Computed values

amorphous Ga-Zn oxide (Ga:Zn = 1:5), O atom (bonded to 4 Zn; to 3 Zn without the defect; 3.62 Å from the defect) at interstitial H (charge -1; as a hydroxyl; nearest metals Zn at 2.4 Å, Zn at 2.6 Å, Zn at 2.7 Å, Zn at 2.7 Å and Zn at 2.7 Å) / HSE06 on r²SCAN geometries (remark: such values missed their lab check; a learned potential made the glass; metals trap two of the electrons, and in HSE06 such forms are almost never as stable as charge +1; includes a lasting rearrangement of the glass) / ¹⁷O C_Q 1.74 MHz
isolated Pd adatom on single-layer MoTe$_{2}$ / DFT-PBEsol (remark: the same calculation in r2SCAN+rVV10 missed its lab check on metal adatoms) / adsorption energy referenced to the isolated gas-phase atom (negative if bound) -2.951 eV
reaction hfac* → CHC(CF3)O* + CF3CO* on Ir(100), hfac: hexafluoroacetylacetonate / r²SCAN+rVV10//rev-vdW-DF2 (remark: not checked against measurements) / energy of reaction with all species adsorbed separately -0.76 eV
C-site vacancy in the interface region of SiO$_{2}$ on a 4H-SiC(1$\bar{1}$00) substrate, 1.2 Å inside the 4H-SiC as measured from interface 2, site with 4 bonds to Si / TASK (remark: one site in one model; the carrier is trapped on other atoms nearby; involves a charge that breaks a bond of the interface's own; the same calculation in HSE06 missed its lab check) / effective correlation energy U_eff at charge state -1 -0.58 eV
bare Pt(111), Si atom (in SiH; bonded to H, and to 3 Pt of the surface) of reacted SiH4 (split into SiH (on Pt) and 3 × H (on Pt)), coverage 0.94 per nm² / RPBE ΔSCF on r²SCAN+rVV10 geometries (remark: its lab check passed, but had no case like this; other products may be lower) / binding energy of the Si 2p3/2 photoemission line (zero at the Fermi level, calibrated using one measured line) 99.70 eV
C (Fd-3m), O on C's site next to Sn on C's site, in its lowest form at each charge / DD-r²SCAN / defect relaxation volume for q = 0 17.9 Å3 / lowest (most negative or least positive) strain derivative of the formation energy among defect orientations, (001) biaxial tension, q = 0 -1098 meV/% / maximum dE_f/dε over defect orientations for biaxial tensile strain in the (001) plane, charge state 0 -611 meV/% / lowest slope of formation energy vs. tensile strain among defect orientations, uniaxial stress along [110], charge 0 -639 meV/% / strain derivative of the defect formation energy for uniaxial stress along [110] (tensile strain positive), charge state 0, maximum over defect orientations -191 meV/%
gaseous NsBu2, name: di-sec-butylaminyl radical / G0W0@ωB97X-D3(BJ)//ωB97X-D3(BJ) (remark: not checked against measurements) / IE of occupied level 19, numbered from the top with degenerate levels merged 19.1 eV / IE of occupied level 20, numbered from the top with degenerate levels merged 20.8 eV / IE of occupied level 21, numbered from the top with degenerate levels merged 22.7 eV / IE of occupied level 22, numbered from the top with degenerate levels merged 23.5 eV / IE of occupied level 23, numbered from the top with degenerate levels merged 24.0 eV / IE of occupied level 24, numbered from the top with degenerate levels merged 25.3 eV
β-silicon nitride, vacancy–O complex (V$_{N}$–O$_{N}$), N sites with 3 Si ligands, mean bond length 1.73 Å, and 3 Si ligands, mean bond length 1.74 Å, net spin moment 0 μB when the charge is 0 and 1 μB when it is -1, metastable geometry at charge 0 / DFT (r2SCAN) (remark: from an extrapolated curve; such barriers missed their lab check, and real ones can be far lower) / classical e⁻ capture barrier (CCD curve crossing, q$_{initial}$ = 0) 0.39 eV